Within OFR2, O5RuW (I4mm) is found to have a V/N of 16.9 Å³ per atom.